{"formula": "Ti5WMn4", "sg": "P4/mmm", "xc": "PBEsol", "N(E) within ~0.2 eV of EF [states/eV per atom]": 1.164, "GH [GPa]": 54.98, "E_VRH [GPa]": 151.2, "elastic tensor component C11 [GPa]": 317.5, "elastic tensor component C12 [GPa]": 144.8, "elastic tensor component C13 [GPa]": 147.4}
{"formula": "ZnSnS", "sg": "P21/m", "case": "on the lattice of HgSnS", "xc": "r2SCAN", "N(E) within ~0.2 eV of EF [states/eV per atom]": 0.209}